DFT results

compound  symmetry  case  functional  remark  result
gaseous IrH(CH3O)(EtCp)  -  -  ωB97X-D3(BJ)  -  magnitude of the dipole moment 2.93 D
amorphous Ga-Zn-O with Ga:Zn = 2:1  -  Ga atom (neighbours O at 1.82, 1.86 and 1.94 Å; nearest metal Zn at 2.96 Å; 1.9 Å from the defect) with the most spin in its sphere at an O vacancy (charge +1; the missing O was bonded to 2 Ga and 1 Zn; nearest metals Ga at 1.9 Å, Zn at 2.0 Å, Ga at 2.2 Å, Ga at 3.2 Å and Ga at 3.5 Å)  r2SCAN  not checked against measurements; a learned potential made the glass; this method's Ga and In couplings were 30 to 70% too small in two measured radicals; the isotropic part lacks core polarization; this form is never the stable one in HSE06  a_iso for ⁶⁹Ga 2748 MHz; principal value of A(⁶⁹Ga) with the smallest magnitude 2670 MHz; principal value of A(⁶⁹Ga) with the second-largest magnitude 2672 MHz; gallium-69 principal hyperfine parameter A of largest magnitude 2902 MHz
the reaction SiF3* → SiF2* + F* on Ni/Si-terminated NiSi(010) (axes b < a < c)  -  -  optB88-vdW//rev-vdW-DF2  the same calculation in rev-vdW-DF2 missed its lab check  Ea from the adsorbed reactant 0.41 eV
electron-induced heterolytic cleavage RuF3Cl → RuF3⁺ + Cl⁻ in the gas phase  -  -  B2GP-PLYP-D3(BJ)//ωB97X-D3(BJ)  not checked against measurements; a ground state's spin is unsure  0 K thermochemical limit for the reaction 9.49 eV
Rh  Fm-3m  O migration by the interstitial mechanism, under 1 bar of O2, as if the solution stayed dilute and no compound formed  PBEsol + harmonic transition-state theory on rescaled r²SCAN geometries and vibrations  the same calculation in r2SCAN missed its lab check on diffusivities  base-10 logarithm of the permeability in atoms per meter per second at 100 °C -21.5; base-10 logarithm of the permeability in atoms per meter per second at 400 °C -4.0; base-10 logarithm of the permeability in atoms per meter per second at 800 °C 4.3
bulk solid ZnO  P63mc  etch reaction ZnO(s) + 2 HCl(g) + NH3(g) → ZnCl2(NH3)(g) + H2O(g)  RPBE//r²SCAN+rVV10  only r2SCAN+rVV10 has a lab check's verdict  overall reaction energy, normalized per atom removed -1.49 eV
gas-phase reaction HfCpCl3 + cyclo[CH2SiH2CH2SiH2] → Hf(CH2SiH2CH2SiH2Cl)CpCl2  -  second reactant: a molecular model of a carbosilane ring of two Si; surface modeled: a low-k organosilicate  PW6B95-D3(BJ)//ωB97X-D3(BJ)  not checked against measurements; another of the model's groups binds in the highest saddle, which may lie too low  enthalpy of activation at 298 K (singlet pathway, from separated reactants) 101.7 kJ mol⁻¹
bare (100) face of TiN  -  (2,4-dimethylpentadienyl)(ethylcyclopentadienyl)ruthenium adsorbed on a full inhibitor layer of butylphosphonic acid (bound by BuPO3H2 → PC4H10O3* + ½ H2; 5.6 per nm²), simulation cell cross-section 1.78 nm²  r²SCAN+rVV10  its electronic state is in doubt  d(Ru_mol···H_inh), shortest 3.12 Å; vertical position of the precursor's Ru atom relative to the topmost non-hydrogen atom of the unperturbed layer, positive above 3.7 Å; total Bader charge of the adsorbed molecule 0.01 e
ZrBr  R-3m  r2SCAN structure  r²SCAN + Boltzmann transport with a constant mean free path  this method missed its lab check; without dispersion, so weakly bound layers or chains may lie too far apart; its Fermi surface is small, so slight doping could change this greatly; it has a gap, or nearly one, in some functional, so may be no metal; the mean Hall coefficient's sign depends on the scattering that is assumed; so anisotropic that a polycrystal's value can lie far from the mean; numerically unsure, as it hardly conducts in one direction  ordinary Hall coefficient for B ∥ a and ωcτ ≪ 1 at 295 K (RH < 0 for electrons) -256 ×10⁻¹⁰ m³/C; low-field ordinary Hall coefficient RH at 295 K for B ∥ c 237 ×10⁻¹⁰ m³/C; orientationally averaged weak-field ordinary Hall coefficient at 295 K -92.0 ×10⁻¹⁰ m³/C
Ruddlesden-Popper Ca4Zr3O10  -  stress-free, space group P21/c, the ideal Ruddlesden-Popper cell's axes a ≤ b, single domain at 0 K and fixed strain  LDA  the Ruddlesden-Popper cell can't hold tilts that may lower it  min. principal dielectric constant (static) 22.2; intermediate principal static dielectric constant 25.9; largest eigenvalue of the static dielectric tensor 26.9
La-substituted anatase TiO2 with 4 La on the Ti sublattice and 2 vacancies on the O sublattice per 8 f.u.  -  lowest-energy config. found, stress σ = 0  r²SCAN+rVV10  this method missed its lab check; the rutile cell is probably only metastable; the rutile cell is partly reconstructed; the anatase cell is probably only metastable; the anatase cell is partly reconstructed; these methods wrongly put other TiO2 phases below rutile  relative phase energy E − E(rutile) -226.4 meV per formula unit
monoclinic (P21/c) ZrO2 with Al on 12.5% of the cation sites and Ta on 12.5% of the cation sites  -  stress-free, one quasi-random Zr24Al4Ta4O64 cell  r²SCAN+rVV10  -  ρ 6.192 g/cm^3; effective polar phonon frequency 343 cm-1
gas-phase dissociative electron attachment e⁻ + ZrCl4(thf) → ZrCl3(thf)⁻ + Cl  -  thf: tetrahydrofuran  ωB97M-V//ωB97X-D3(BJ)  not checked against measurements; a ground state's spin is unsure; spin-contaminated  0 K thermochemical limit for the reaction 4.02 eV
near-interface oxygen vacancy in a-SiO2/a-InGaZnO4  -  distance to interface 1 = 6.4 Å, in a-InGaZnO4, nearest neighbors 1 × Ga, 1 × In, 1 × Zn  HSE06  one site in one model; one charge is only metastable; the glass itself may hold the carrier; a nearby site is lower; a lower state of another sort isn't counted; a lower structure may be missing; this method missed its lab check  ε(+2/0) − E_VBM, a-SiO2 3.00 eV; trap depth below the conduction band of amorphous SiO2, +2/0 transition 4.48 eV
a 5-atom Bi cluster on monolayer MoS2  -  lowest heaped or upright form  r²SCAN+rVV10  the program warned about an electronic state  smallest Bi-Bi separation within the cluster 3.00 Å; min. distance to a surface sulfur atom 3.40 Å; net Bader charge of the cluster 0.50 e; net spin magnetization of the cluster by Hirshfeld partitioning 0.5 μB; E_adh (vs. isolated cluster at its as-adsorbed geometry, positive if bound) 1.19 eV
acetylacetone (enol) adsorbed on hydroxylated anatase TiO2(001), with 4.7 terminal OH per nm²  -  not dissociated, surface concentration 0.78E14 cm-2  r²SCAN+rVV10  the real surface's reconstruction is left out  minimum O-Ti distance between adsorbate O and surface Ti 2.22 Å; d_min(H···O) for O-H···O hydrogen bonds donated by the surface 2.04 Å; maximum adsorption-induced C–O bond length change 0.023 Å; maximum adsorption-induced O–H bond length change -0.016 Å; maximum change in C–C bond length upon adsorption -0.015 Å